Computed values

We ran r2SCAN on Bi₂DyO₄Cl [P4/mmm] (calculated at 600 K) and found that its median speed of the phonons responsible for heat conduction along the hardest heat-flow direction is 1.4 km s⁻¹ and its median heat-carrier lifetime in the least thermally conductive direction is 11 ps.
We ran r2SCAN on Cu₃CaO₄ [Cmmm] (calculated at 300 K) and found that its median speed of the phonons responsible for heat conduction along the hardest heat-flow direction is 2.6 km s⁻¹ and its median heat-carrier lifetime in the least thermally conductive direction is 2.7 ps.
When gamma-triphosphorus pentanitride [Imm2] (calculated at 300 K) is calculated with r2SCAN, the v_median of heat carriers along the axis of largest κ is 6.4 km s⁻¹ and the κ-weighted median phonon lifetime for transport along the most conductive direction is 10 ps.
When gallium(II) sulfide [C2/m] (calculated at 300 K) is calculated with r2SCAN+rVV10, the v_median of heat carriers along the axis of largest κ is 1.8 km s⁻¹ and the κ-weighted median phonon lifetime for transport along the most conductive direction is 25 ps.
We ran r2SCAN+rVV10 on rhodium(III) bromide [C2/m] (calculated at 600 K) and found that its v_median of heat carriers along the axis of largest κ is 1.6 km s⁻¹ and its κ-weighted median phonon lifetime for transport along the most conductive direction is 8.8 ps.
We ran r2SCAN on GePO₄F [Pnma] (calculated at 300 K) and found that its median speed of the phonons responsible for heat conduction along the hardest heat-flow direction is 2.5 km s⁻¹ and its median heat-carrier lifetime in the least thermally conductive direction is 16 ps.
When K₂B₂S₇ [C2/c] (calculated at 300 K) is calculated with r2SCAN, the median speed of the phonons responsible for heat conduction along the hardest heat-flow direction is 1.4 km s⁻¹ and the median heat-carrier lifetime in the least thermally conductive direction is 8.8 ps.
When MnP₂O₈ [C2/c] (calculated at 300 K) is calculated with r2SCAN+U, the median speed of the phonons responsible for heat conduction along the hardest heat-flow direction is 2.6 km s⁻¹ and the median heat-carrier lifetime in the least thermally conductive direction is 14 ps.
We ran r2SCAN on La₈O₈Te₃Se [P4/mmm] (calculated at 600 K) and found that its v_median of heat carriers along the axis of largest κ is 1.8 km s⁻¹ and its κ-weighted median phonon lifetime for transport along the most conductive direction is 2.8 ps.
When Hf₃Rb₂OF₁₂ [R3̄m] (calculated at 300 K) is calculated with r2SCAN, the v_median of heat carriers along the axis of largest κ is 1.3 km s⁻¹ and the κ-weighted median phonon lifetime for transport along the most conductive direction is 5.1 ps.
When Au₂BaSiSe₃S [P1] (calculated at 600 K) is calculated with r2SCAN+rVV10, the median speed of the phonons responsible for heat conduction along the hardest heat-flow direction is 0.80 km s⁻¹ and the median heat-carrier lifetime in the least thermally conductive direction is 4.7 ps.
We ran r2SCAN+U on Ni₅O₈ [C2/m] (calculated at 600 K) and found that its v_median of heat carriers along the axis of largest κ is 3.3 km s⁻¹ and its κ-weighted median phonon lifetime for transport along the most conductive direction is 9.6 ps.
When barium bismuth oxyborate [P2₁/m] (calculated at 300 K) is calculated with r2SCAN, the v_median of heat carriers along the axis of largest κ is 1.7 km s⁻¹ and the κ-weighted median phonon lifetime for transport along the most conductive direction is 6.6 ps.
We ran r2SCAN+rVV10 on P₂TeSe₆ [R3] (calculated at 300 K) and found that its median speed of the phonons responsible for heat conduction along the hardest heat-flow direction is 1.1 km s⁻¹ and its median heat-carrier lifetime in the least thermally conductive direction is 18 ps.
When MgKSb [P4/nmm] (calculated at 600 K) is calculated with r2SCAN+rVV10, the v_median of heat carriers along the axis of largest κ is 1.6 km s⁻¹ and the κ-weighted median phonon lifetime for transport along the most conductive direction is 7.3 ps.
When AsP [R3̄m] (calculated at 300 K) is calculated with r2SCAN+rVV10, the v_median of heat carriers along the axis of largest κ is 2.2 km s⁻¹ and the κ-weighted median phonon lifetime for transport along the most conductive direction is 19 ps.